Calculated properties

At the PET-OMat-S (machine-learned potential) level, Pt3NiGe2Si2 [Pm, no. 6] ((001) in-plane biaxial strain of +2.4%) shows an energy relative to the unstrained cell of 11.37 meV/atom and a mean in-plane stress, positive in tension of 4.724 GPa.

According to PET-OMat-S (machine-learned potential), SrAu5 [P6/mmm] (-0.75% uniaxial strain along [0001]) has an energy relative to the unstrained cell of 0.228 meV/atom and a uniaxial stress, positive in tension of -0.422 GPa.

At the PET-OMat-S (machine-learned potential) level, ScBi2FeO6 [R3] (+0.75% biaxial strain in the (0001) plane) (remark: not the ground state) shows an energy relative to the unstrained cell of 1.341 meV/atom and a mean in-plane stress, positive in tension of 2.054 GPa.

At the r2SCAN level, α-CsSnI3 [Pm-3m] (-1.6% uniaxial strain along [001]) shows an energy relative to the unstrained cell of 1.681 meV/atom and a uniaxial stress, positive in tension of -0.712 GPa.

At the PBE level, FeGe2 [Fmmm] (+4.5% shear strain between [100] and [001]) (remark: doubtful) shows an energy relative to the unstrained cell of 5.449 meV/atom.

According to PET-OMat-S (machine-learned potential), NbMoO5 [Amm2, no. 38] ((001) biaxial strain, ε∥ = +2.4%, ε⊥ = 0) has an energy relative to the unstrained cell of 21.76 meV/atom and a mean in-plane stress, positive in tension of 9.721 GPa.

At the PBE level, corundum-type Ti2O3 [R-3c] (+1% biaxial strain in the (10-10) plane) shows an energy relative to the unstrained cell of 2.036 meV/atom and a mean in-plane stress, positive in tension of 3.254 GPa.

At the PBE+D4 level, rock-salt MgSe [Fm-3m, no. 225] ((111) biaxial strain, ε∥ = +2.4%, ε⊥ = 0) shows an energy relative to the unstrained cell of 11.30 meV/atom and a mean in-plane stress, positive in tension of 3.454 GPa.